Simulation summary

SrMgAg, thin film exposing the (100) face, ≈9-Å-thick layer with the outermost Ag substituted by Cu, indices in the ordered crystal's lattice basis by DFT (r2SCAN) => work function 2.94 eV
tetragonal Ti4Al5 [I4/mmm, #139], (110) slab, 18.3 Å thick layer by DFT (r2SCAN) => work function 4.43 eV
orthorhombic Zr2O [Pnnm, #58], (110) slab, 11.4 Å thick layer by hybrid DFT (HSE06) => work function 3.30 eV
tetragonal Nb5Pd4Au [P4/mmm, #123], (101) slab, 11.1 Å thick layer by r2SCAN+D3(BJ) => work function 4.20 eV
In6GaSn2 [C2/m], (100) surface, 18.6 Å film by DFT (PBEsol) => work function 4.11 eV
ZrTiCoPd, thin film exposing the (110) face, ≈8-Å-thick layer with the outermost Co substituted by Ni, indices in the ordered crystal's lattice basis by optB88-vdW => work function 3.57 eV
trigonal Co3CuAl2 [P3m1, #156], (11-20) slab, 7.8 Å thick layer by DFT (r2SCAN) (remark: doubtful) => work function 4.37 eV
tetragonal Nb2CrRu [P4/mmm, #123], (110) slab, 4.4 Å thick layer by r2SCAN+SOC => work function 4.37 eV
orthorhombic BaPdZn2 [Cmcm, #63], (001) slab, 15.1 Å thick layer by DFT (r2SCAN) => work function 3.43 eV
cubic ScIrCoIn [F-43m, #216], (110) slab, 4.4 Å thick layer by DFT (r2SCAN) => work function 3.70 eV
Zr4RuRh [P4/mmm], (101) surface, 6.2 Å film by optB88-vdW => work function 3.19 eV
hexagonal Hf2As [P-62m, #189], (10-10) slab, 12.5 Å thick layer by hybrid DFT (HSE06) => work function 3.95 eV
cubic Cr4AlTe8 [F-43m, #216], (001) slab, 5.5 Å thick layer by HISS (remark: doubtful: this k-mesh is coarse for a metal) => work function 5.49 eV
Pt3AgCu8, thin film exposing the (001) face, ≈13-Å-thick layer, film plane {111} in the underlying cubic frame, outermost Cu exchanged for Ir by DFT (PBEsol) (remark: doubtful: the cells may differ in a second way, such as a distortion that only some of them made, so their differences needn't come from the stated change) => work function 5.65 eV
AuCuIn [I4mm], (100) surface, 8.5 Å film by DFT (r2SCAN) => work function 4.30 eV
rhombohedral In3Se [R-3m, #166], (11-20) slab, 9.8 Å thick layer by DFT (r2SCAN) => work function 3.97 eV